DFT results

We ran r2SCAN meta-GGA on an O atom (bonded to 3 In; 3.89 Å from the defect) at interstitial H (charge -1; as a hydroxyl; nearest metals Ga at 2.4 Å, In at 2.5 Å, Zn at 2.7 Å, In at 2.9 Å and In at 3.0 Å) in amorphous InGaZnO4 of low density (4.75 g/cm³) (remark: not checked against measurements; a learned potential made the glass; metals trap two of the electrons, and in HSE06 such forms are almost never as stable as charge +1; without the cell's charged background, about 0.2 eV higher per unit of positive charge; with the core hole its sign may differ) and found that its initial-state O 1s binding-energy shift (relative to its element's mean in the defect-free film) is -0.54 eV and its initial-state O 1s binding-energy shift (relative to the same atom without the defect) is 0.04 eV.
When an O atom (bonded to 2 In and 1 Ga; 2.64 Å from the defect) at interstitial H (charge +1; as a hydroxyl; nearest metals Ga at 2.3 Å, Zn at 2.6 Å, Ga at 2.9 Å, In at 3.1 Å and Ga at 3.2 Å) in a-InGaZnO (In:Ga:Zn = 2:2:1) is calculated with r2SCAN meta-GGA (remark: not checked against measurements; a learned potential made the glass; includes a lasting rearrangement of the glass; without the cell's charged background, about 0.2 eV higher per unit of positive charge; with the core hole its sign may differ), the initial-state O 1s binding-energy shift (relative to its element's mean in the defect-free film) is 0.18 eV and the initial-state O 1s binding-energy shift (relative to the same atom without the defect) is 0.28 eV.
We ran r2SCAN meta-GGA on an O atom (bonded to 1 In, 1 Ga and 2 Zn; 2.88 Å from the defect) at an O vacancy (charge 0; the missing O was bonded to 2 In, 1 Ga and 1 Zn; nearest metals Zn at 1.8 Å, In at 1.8 Å, Ga at 2.3 Å, In at 2.6 Å and Zn at 3.3 Å) in a-InGaZnO (In:Ga:Zn = 1:3:6) (remark: not checked against measurements; a learned potential made the glass; it may ionize in a larger cell; with the core hole its sign may differ) and found that its initial-state O 1s binding-energy shift (relative to its element's mean in the defect-free film) is -0.31 eV and its initial-state O 1s binding-energy shift (relative to the same atom without the defect) is 0.06 eV.
We ran r2SCAN meta-GGA on an O atom (bonded to 4 In; 3.28 Å from the defect) at interstitial H (charge -1; as H on metal; nearest metals In at 1.9 Å, In at 1.9 Å, In at 3.0 Å, In at 3.1 Å and In at 3.4 Å) in amorphous oxide of In and Zn in the atomic ratio 2:1 (remark: not checked against measurements; a learned potential made the glass; the structure isn't a minimum in HSE06; usually not the lowest form at this charge; without the cell's charged background, about 0.2 eV higher per unit of positive charge; with the core hole its sign may differ) and found that its initial-state O 1s binding-energy shift (relative to its element's mean in the defect-free film) is -0.17 eV and its initial-state O 1s binding-energy shift (relative to the same atom without the defect) is -0.06 eV.